Calculated properties

La4AuN2 in Cmcm
functional: r2SCAN meta-GGA
net spin moment: 0.0 μ_B/atom

CsVP2S7 in C2
functional: r2SCAN meta-GGA
root mean square displacement (RMSD) of Cs along the crystallographic a axis at 298 K: 0.168 Å
u_rms(Cs) along b at 298 K: 0.277 Å
Cs c-axis RMS displacement at 298 K: 0.164 Å
root mean square displacement (RMSD) of V along the crystallographic a axis at 298 K: 0.108 Å
u_rms(V) along b at 298 K: 0.116 Å
V c-axis RMS displacement at 298 K: 0.154 Å